DFT results

cubic PbSr₆O₈ [#225] | PBEsol | formation energy: -2.48 eV per atom
tetragonal Al₃Ag₂Ta [#99] | MACE-MPA-0 (machine-learned potential) | formation energy: -0.03 eV per atom
rhombohedral AlGaAsSb [#160] | PBEsol | formation energy: -0.19 eV per atom
trigonal HgPbMg₂Te₄ [#156] | LDA | formation energy: -0.46 eV per atom
cubic CuCrTa₂ [#225] | MACE-MPA-0 (machine-learned potential) | formation energy: 0.12 eV per atom
Cd2HgO3 [R-3m] | RPA@r2SCAN | formation energy: -0.96 eV per atom
hexagonal Co₃ZrSi₂ [#191] | BEEF-vdW | formation energy: -0.64 eV per atom
tetragonal IrPO₄ [#109] | rMS-RPBEl | formation energy: -0.89 eV per atom
hexagonal Sn₂AuNi₃ [#191] | LDA (remark: doubtful: it includes the strain energy of another functional's geometry) | formation energy: -0.14 eV per atom
monoclinic MgPbSrO₂ICl [#8] | optB88-vdW (remark: doubtful: it includes the strain energy of another functional's geometry) | formation energy: -2.22 eV per atom
Pt4GeSi [P4/mmm] | MS0 | formation energy: -0.60 eV per atom
orthorhombic Bi₂BaO₄ [#63] | PBEsol | formation energy: -1.65 eV per atom
orthorhombic SnNi₄Y [#65] | WC (remark: doubtful: it includes the strain energy of another functional's geometry) | formation energy: -0.41 eV per atom
Mg4Zn2S4TeSe [Cm] | r2SCAN | formation energy: -1.30 eV per atom
orthorhombic RhIrSr₂N₂ [#47] | LDA | formation energy: -0.77 eV per atom
tetragonal ordered Ca₀.₈Sr₀.₂O [#87] | TPSS (remark: doubtful: it includes the strain energy of another functional's geometry) | formation energy: -2.95 eV per atom
tetragonal WAu₂S₄ [#121] | SG4 (remark: doubtful: it includes the strain energy of another functional's geometry) | formation energy: -0.17 eV per atom
orthorhombic TiLaNO₂ [#24] | PBEsol | formation energy: -2.81 eV per atom
monoclinic SnK₂BaS₂Se₂ [#5] | vdW-DF3-opt1 (remark: doubtful: it includes the strain energy of another functional's geometry) | formation energy: -1.22 eV per atom
cubic Ga₇Zr [#225] | GAM | formation energy: -0.40 eV per atom
trigonal Al₂NP [#156] | BEEF-vdW | formation energy: -0.71 eV per atom
rhombohedral Sc₂YN [#166] | PBEsol | formation energy: -0.97 eV per atom
trigonal Nb₃ZrC₂P₂ [#156] | PBEsol | formation energy: -0.99 eV per atom
rhombohedral HfLu₂MgO₆ [#148] | LDA | formation energy: -3.61 eV per atom